Computed values

formula; system; theory; remark; result
clean copper (111) surface; "reaction Ru(tmm)(CO)3 → Ru(tmm)(CO)2* + CO* (Ru(tmm)(CO)3 = tricarbonyl(trimethylenemethane)ruthenium) at a full inhibitor layer of 2,2,6,6-tetramethyl-3,5-heptanedione (enol) (bound by Hthd → C11H19O2* + ½ H2; 1.3 per nm²), less one molecule per cell,, 10 Pa gas pressure, 1.48 nm² cell"; transition-state theory on rev-vdW-DF2//r2SCAN+rVV10; "not checked against measurements; an unconfirmed saddle; the inhibitors move aside, over an unknown barrier; with estimated vibrations"; "decadic logarithm of the reverse reaction rate constant, k in s⁻¹, at 250 °C 2.8; log10 of the forward rate per site in s⁻¹ at 250 °C, ignoring the reverse reaction 0.8"
Si(100)-(2×1), with one H on each dimer atom; reaction Si-H* + Mo(NtBu)2(NMe2)2 → Si-Mo(NtBu)2(NMe2)* + HNMe2 (Mo(NtBu)2(NMe2)2 = bis(tert-butylimido)bis(dimethylamido)molybdenum), 2.36 nm² cell, gas at 10 Pa; transition-state theory on optB88-vdW//r2SCAN+rVV10; "r2SCAN+rVV10 missed its lab check on sticking probabilities; a higher saddle may lie on the way"; "activation energy of the reaction from the adsorbed state, from the local Arrhenius slope at 250 °C 0.59 eV; log k (base 10, k in s⁻¹) for the surface reaction from the adsorbed state at 250 °C 7.6; log10 of the reaction probability at 250 °C -4.3"
clean tungsten (110) surface; "tetraisopropoxohafnium adsorbed on a full inhibitor layer of aniline (bound by aniline → C6H6N* + ½ H2; 2.7 per nm²), A = 1.48 nm² per cell"; rev-vdW-DF2//r2SCAN+rVV10; not checked against measurements; molecular adsorption energy (negative if bound) -1.17 eV
non-crystalline HfO2 with 6.7 surface OH groups per square nanometer; "reaction HfCl4 → HfCl3* + Cl* at a full inhibitor layer of phenylphosphonic acid (bound by PhPO3H2 + OH* → PC6H5O3* + H* + H2O; 3.3 per nm²), less one molecule per cell,, A = 1.19 nm² per cell"; rev-vdW-DF2//r2SCAN+rVV10; "not checked against measurements; in the adsorbed product the ligand only bridges to the surface; one patch of a glass that a learned potential made"; final-state energy with products adsorbed, relative to reactants at infinite separation -0.77 eV
clean (100) surface of TiN; "MoCl5 adsorbed on a full inhibitor layer of 1,2-ethanedithiol (bound by ethanedithiol → C2H5S2* + ½ H2; 3.4 per nm²), less one molecule per cell,, A = 1.78 nm² per cell"; transition-state theory on r2SCAN+rVV10; "not checked against measurements; the reference layer relaxed to a lower form; with estimated vibrations"; "Arrhenius activation energy of molecular desorption at 400 °C 3.96 eV; log10 of the attempt frequency for molecular desorption in s⁻¹ at 400 °C 19.3; 250 °C rate constant for desorption as the intact molecule, as log10(k/s⁻¹) -18.9; 400 °C rate constant for desorption as the intact molecule, as log10(k/s⁻¹) -10.4; 550 °C rate constant for desorption as the intact molecule, as log10(k/s⁻¹) -5.0"
a-Al2O3 surface covered with fluorine at 7.2 atoms/nm²; "bis(ethylcyclopentadienyl)ruthenium adsorbed on a full inhibitor layer of aniline (bound by aniline → aniline*; 0.9 per nm²), A = 1.11 nm² per cell"; transition-state theory on optB88-vdW//r2SCAN+rVV10; "not checked against measurements; one patch of a glass that a learned potential made; the slab has a lower form; with estimated vibrations"; "Arrhenius activation energy of molecular desorption at 250 °C 1.01 eV; 150 °C rate constant for desorption as the intact molecule, as log10(k/s⁻¹) 6.2; 250 °C rate constant for desorption as the intact molecule, as log10(k/s⁻¹) 8.5; 350 °C rate constant for desorption as the intact molecule, as log10(k/s⁻¹) 10.1"
wurtzite CoO(0001) with 5.7 bridging OH per nm² (a model of cobalt's native oxide), carrying the product of O-H* + Mo(NMe2)4 → O-Mo(NMe2)3* + HNMe2; reaction Mo(NMe2)3* + H2 → MoH(NMe2)2* + HNMe2, 1.40 nm² cell, gas at 10 Pa; transition-state theory on rev-vdW-DF2//r2SCAN+rVV10; "not checked against measurements; a higher saddle may lie on the way; its electronic state is in doubt; the precursor's own reaction is doubtful; the reference surface relaxed to a lower form; this method nearly closes the oxide's gap"; "log10 of the net rate per site in s⁻¹ at 150 °C, ignoring competing reactions -3.4; log10 of the net rate per site in s⁻¹ at 250 °C, ignoring competing reactions -2.2; log10 of the net rate per site in s⁻¹ at 350 °C, ignoring competing reactions -1.4; log10 of the net rate per site in s⁻¹ at 450 °C, ignoring competing reactions -0.8"
clean ruthenium (10-10) surface; reaction MoF6 → MoF5* + F*, A = 0.92 nm² per cell; r2SCAN+rVV10; "not checked against measurements; r2SCAN+rVV10's magnetism here may be an artefact"; reaction energy before product desorption, relative to the separated reactants, with the surface annealed -3.92 eV
NH2/NH-terminated amorphous Si3N4 (4.3 NH2/nm², 4.3 NH/nm²); "HfCl4 adsorbed on a full inhibitor layer of pinacolborane (bound by HBpin + H* → BC6H12O2* + H2; 1.7 per nm²), less one molecule per cell,, A = 1.16 nm² per cell"; ωB97M-V//r2SCAN+rVV10; "not checked against measurements; one patch of a glass that a learned potential made; the slab has a lower form"; molecular adsorption energy (negative if bound) -2.21 eV
amorphous TiO2 (4.1 OH/nm²) after the reaction Mo(C6H6)2 → Mo(C6H6)* + C6H6; reaction Mo(C6H6)* + H2 → Mo(H2)* + C6H6 (with the co-reactant's H-H bond parted), A = 1.46 nm² per cell; HSE06-D3(BJ)//r2SCAN+rVV10; "not checked against measurements; a lower path may exist; a spin crossing wasn't calculated; one patch of a glass that a learned potential made; the precursor's own reaction is doubtful"; "activation energy Ea referenced to the adsorbed state 1.22 eV; transition-state energy relative to the separated reactants 0.93 eV"
non-crystalline SiO2 with 4.1 surface OH groups per square nanometer; "reaction O-[C5H10F3Si]* + Ru(EtCp)2 → O-Ru(EtCp)* + [C5H10F3Si]EtCp (Ru(EtCp)2 = bis(ethylcyclopentadienyl)ruthenium) at a full inhibitor layer of (dimethylamino)dimethyl(3,3,3-trifluoropropyl)silane (bound by SiMe2(C2H4CF3)(NMe2) + H* → SiC5H10F3* + C2H7N; 2.1 per nm²), A = 1.45 nm² per cell"; rev-vdW-DF2//r2SCAN+rVV10; "not checked against measurements; a higher saddle may lie on the way; one patch of a glass that a learned potential made; the slab has a lower form"; "transition-state energy relative to the separated reactants 2.71 eV; activation energy Ea referenced to the adsorbed state 3.39 eV"
hydroxylated h-La2O3(0001) with 10.0 OH nm⁻²; "tricarbonyl(trimethylenemethane)ruthenium adsorbed on a full inhibitor layer of aniline (bound by aniline + OH* → C6H6N* + H2O; 3.3 per nm²), A = 1.20 nm² per cell"; ωB97M-V//r2SCAN+rVV10; "not checked against measurements; includes a rearrangement of the surface; the slab has a lower form; the surface has many forms, and lower ones may exist"; molecular adsorption energy (negative if bound) -0.78 eV
clean rhodium (111) surface; reaction MoOCl4 → MoCl4* + O*, 10 Pa gas pressure, 0.99 nm² cell; transition-state theory on r2SCAN+rVV10; "this method missed its lab check on sticking probabilities; a lower path may exist; a lower, reacted state exists; r2SCAN+rVV10's magnetism here may be an artefact; with estimated vibrations"; "log10 of the prefactor of the reaction from the adsorbed state in s⁻¹ at 250 °C 13.0; log k (base 10, k in s⁻¹) for the surface reaction from the adsorbed state at 250 °C 4.3"
bare TaN(100), cubic phase, distorted; "reaction hexyne → C6H9* + H* (by C-H scission, on the surface's metal atoms; hexyne = 3-hexyne), A = 1.54 nm² per cell"; r2SCAN+rVV10; "a structure isn't fully relaxed; the ideal slab's distortion is peculiar to this cell"; "C–H separation at the saddle point for the bond that breaks 1.52 Å; lower limit on the imaginary-mode wavenumber at the TS 1094 1/cm; ZPE correction to the transition-state energy, relative to the separated reactants -0.13 eV"
disordered RuO2 layer on Ru(0001), with 3.8 OH per nm² (a model of ruthenium's native oxide), carrying the product of WF6 → WF5* + F* (with further changes of bonds); H2 adsorbed, 1.57 nm² cell; RPBE//r2SCAN+rVV10; "not checked against measurements; its electronic state is in doubt; one patch of a glass that a learned potential made; the precursor's own reaction is doubtful"; molecular adsorption energy (negative if bound) 0.10 eV
clean molybdenum (110) surface; "MoO2Cl2 adsorbed on a full inhibitor layer of pyridine (bound by pyridine → C5H4N* + ½ H2; 4.6 per nm²), A = 1.54 nm² per cell"; rev-vdW-DF2//r2SCAN+rVV10; "not checked against measurements; it binds more strongly between the inhibitors; the adsorbed precursor is ionized, so this holds only at about one per cell"; molecular adsorption energy (negative if bound) -1.03 eV
native oxide of molybdenum, modeled as amorphous MoO3 with 4.1 OH per nm²; "reaction [C4H9S]* + Ru(tmm)(CO)3 → [C4H9S]Ru(tmm)(CO)2* + CO (Ru(tmm)(CO)3 = tricarbonyl(trimethylenemethane)ruthenium) at a full inhibitor layer of butanethiol (bound by BuSH + OH* → C4H9S* + H2O; 4.1 per nm²), A = 1.46 nm² per cell"; HSE06-D3(BJ)//r2SCAN+rVV10; "not checked against measurements; from a constrained structure, not a true saddle; its electronic state is in doubt; one patch of a glass that a learned potential made"; "transition-state energy relative to the separated reactants 1.96 eV; activation energy Ea referenced to the adsorbed state 2.71 eV"
Si0.5Ge0.5(100)-(2×1), with one Cl on each dimer atom; reaction PH2(tBu) → PH(tBu)* + H* (PH2(tBu) = (tert-butyl)phosphine), 1.22 nm² cell, gas at 10 Pa; transition-state theory on ωB97M-V//r2SCAN+rVV10; "r2SCAN+rVV10 missed its lab check on sticking probabilities; a lower, reacted state exists; one random arrangement of the alloy; with estimated vibrations"; log k (base 10, k in s⁻¹) for the surface reaction from the adsorbed state at 250 °C 0.8
Cu2O(100) with 5.6 bridging OH per nm² (a model of copper's native oxide), carrying the product of O-H* + Ru(EtCp)(dmpd) → O-Ru(EtCp)* + Hdmpd; reaction Ru(EtCp)* + H2 → RuH* + EtCpH, 10 Pa gas pressure, 1.43 nm² cell; transition-state theory on r2SCAN+rVV10; "not checked against measurements; the precursor's own reaction is doubtful"; "Arrhenius activation energy for desorption of the gaseous product at 250 °C 2.42 eV; log10 of the pre-exponential factor for product desorption in s⁻¹ at 250 °C 19.8; common logarithm of k_des in s⁻¹ for the volatile product at 250 °C -3.5"
clean (100) surface of TiC; reaction Mo(CO)6 → Mo(CO)5* + CO*, 10 Pa gas pressure, 1.21 nm² cell; transition-state theory on r2SCAN+rVV10; "this method missed its lab check on sticking probabilities; the saddle may be that of another motion"; "activation energy of the reaction from the adsorbed state, from the local Arrhenius slope at 250 °C 0.69 eV; log10 of the prefactor of the reaction from the adsorbed state in s⁻¹ at 250 °C 14.1; log k (base 10, k in s⁻¹) for the surface reaction from the adsorbed state at 250 °C 7.4; decadic logarithm of the reverse reaction rate constant, k in s⁻¹, at 250 °C 5.9; log10 of the forward rate per site in s⁻¹ at 250 °C, ignoring the reverse reaction 4.1"
clean tantalum (110) surface; "reaction HfCl4 → HfCl3* + Cl* at a full inhibitor layer of aniline (bound by aniline → C6H6N* + ½ H2; 2.4 per nm²), A = 1.23 nm² per cell"; optB88-vdW//r2SCAN+rVV10; "not checked against measurements; an unconfirmed saddle"; "transition-state energy relative to the separated reactants -0.25 eV; activation energy Ea referenced to the adsorbed state 0.66 eV; change in transition-state energy on inhibition, inhibited minus uninhibited, most favourable site on each surface 2.50 eV"
hydroxylated rutile SnO2(110), with 4.7 terminal OH and 4.7 bridging OH per nm²; "reaction O-H* + MoO2Cl2 → O-MoO2Cl* + HCl at a full inhibitor layer of (dimethylamino)trimethylsilane (bound by SiMe3(NMe2) + H* → SiC3H9* + C2H7N; 2.3 per nm²), less one molecule per cell,, 1.29 nm² cell, gas at 10 Pa"; transition-state theory on optB88-vdW//r2SCAN+rVV10; "not checked against measurements; sensitive to the slab's thickness; with estimated vibrations"; "log10 of the net rate per site in s⁻¹ at 250 °C, ignoring competing reactions 1.4; log10 of the net rate per site in s⁻¹ at 400 °C, ignoring competing reactions 1.0; log10 of the net rate per site in s⁻¹ at 550 °C, ignoring competing reactions 0.8"